With RPBE//rev-vdW-DF2, we obtain for the reaction cyclo[CH(CH3)CH2CH2CH2CH2]* → cyclo[C(CH3)CH2CH2CH2CH2]* + H* on Rh(211) (remark: the reactant is unbound in this method, so this means little) an energy barrier for the surface reaction from the adsorbed initial state of 0.67 eV.
Calculations on amidinate ligand transfer to the Ni(111) surface (AlH(Me-amd)* → AlH* + Me-amd*) (Me-amd: N,N'-dimethylacetamidinate) with rev-vdW-DF2 (remark: this method missed its lab check) yield an energy barrier for the surface reaction from the adsorbed initial state of 0.41 eV.
With RPBE//rev-vdW-DF2, we obtain for the reaction SiBr4* → SiBr3* + Br* on Si-terminated Mo3Si(110) (remark: DFT didn't follow the whole path; the reactant is unbound in this method, so this means little) an energy barrier for the surface reaction from the adsorbed initial state of 0.20 eV.
Calculations on the dissociation step *Sc(C2H5)Br2 → *ScBr2 + *C2H5 on the (111) facet of Al3Sc terminated by both Al and Sc with rev-vdW-DF2 (remark: this method missed its lab check) yield an energy barrier for the surface reaction from the adsorbed initial state of 0.53 eV.
With r²SCAN+rVV10//rev-vdW-DF2, we obtain for CHNH2* dissociation to CNH2* + H* at the (0001) surface of cobalt (remark: the same calculation in rev-vdW-DF2 missed its lab check; the program warned about an electronic state) an energy barrier for the surface reaction from the adsorbed initial state of 0.25 eV.
Calculations on CH3C(O)CHCCHCH* dissociation to CH3C(O)CHCCHC* + H* at the (111) surface of iridium with RPBE//rev-vdW-DF2 yield an energy barrier for the surface reaction from the adsorbed initial state of 0.56 eV.
Calculations on the reaction CH3N(CH2)NH2* → CH3NCH2* + NH2* on Mo(110) with optB88-vdW//rev-vdW-DF2 (remark: the same calculation in rev-vdW-DF2 missed its lab check) yield an energy barrier for the surface reaction from the adsorbed initial state of 0.31 eV.
With r²SCAN+rVV10//rev-vdW-DF2, we obtain for the decomposition of adsorbed Al(CH3CH(CH2)CH3)I to adsorbed AlI and CH3CH(CH2)CH3 on the aluminum-terminated (110) surface of γ-TiAl (remark: the same calculation in rev-vdW-DF2 missed its lab check; the slab's lower magnetic state isn't used) an energy barrier for the surface reaction from the adsorbed initial state of 0.46 eV.
With rev-vdW-DF2, we obtain for the surface reaction NH3_ads → NH2_ads + H_ads on Ru(0001) with 9.8 × 10¹⁴ cm⁻² of preadsorbed NH (slab area 1.02 × 10⁻¹⁴ cm² per cell) (remark: this method missed its lab check on clean surfaces' barriers; the layer rearranges into a higher form than its reference, and a lower one may exist) an energy barrier for the surface reaction from the adsorbed initial state of 1.24 eV, a transition-state energy relative to the separately adsorbed products of 0.87 eV, an ETS − E(gas-phase reactant) of 0.73 eV and a ΔEa,app (covered − clean), with gas-phase reference states of 0.71 eV.
Calculations on the reaction IrCp(CO)2* → Ir(CO)2* + (Cp)* on Al/Ir-terminated IrAl(110) with r²SCAN+rVV10//rev-vdW-DF2 (remark: the same calculation in rev-vdW-DF2 missed its lab check; DFT didn't follow the whole path) yield an energy barrier for the surface reaction from the adsorbed initial state of 0.61 eV and an ETS − E(gas-phase reactant) of -2.68 eV.
Calculations on the reaction CH3O* → CH3* + O* on Cu(111) with RPBE//rev-vdW-DF2 yield an energy barrier for the surface reaction from the adsorbed initial state of 1.84 eV.
Calculations on the reaction Al(CH3CH(CH2)CH3)* → Al* + CH3CH(CH2)CH3* on Al/Co-terminated CoAl(110) with optB88-vdW//rev-vdW-DF2 (remark: the same calculation in rev-vdW-DF2 missed its lab check) yield an energy barrier for the surface reaction from the adsorbed initial state of 1.41 eV.
With r²SCAN+rVV10//rev-vdW-DF2, we obtain for Al–C2H5 bond cleavage in Al(Me-amd)(C2H5)* to give Al(Me-amd)* and C2H5* on the Al/Rh-terminated (110) surface of RhAl (Me-amd: N,N'-dimethylacetamidinate) (remark: the same calculation in rev-vdW-DF2 missed its lab check) an energy barrier for the surface reaction from the adsorbed initial state of 0.58 eV.
Calculations on the reaction Mo((CH3)3CN)2* → Mo((CH3)3CN)* + (CH3)3CN* on Si-terminated hexagonal MoSi2(10-11) with r²SCAN+rVV10//rev-vdW-DF2 (remark: the same calculation in rev-vdW-DF2 missed its lab check) yield an energy barrier for the surface reaction from the adsorbed initial state of 0.68 eV.
With optB88-vdW//rev-vdW-DF2, we obtain for the reaction Ru(Me-amd)(CO)2* → Ru(CO)2* + Me-amd* on Ru/Si-terminated CsCl-type RuSi(110) (Me-amd: N,N'-dimethylacetamidinate) (remark: the same calculation in rev-vdW-DF2 missed its lab check; the saddle has no imaginary mode on a rigid slab; the surface itself rearranges) an energy barrier for the surface reaction from the adsorbed initial state of 0.42 eV.
With optB88-vdW//rev-vdW-DF2, we obtain for the dissociation of adsorbed CH2N into adsorbed HCN and H on Mo/N-terminated β-Mo2N(001) (remark: the same calculation in rev-vdW-DF2 missed its lab check) an energy barrier for the surface reaction from the adsorbed initial state of 0.48 eV.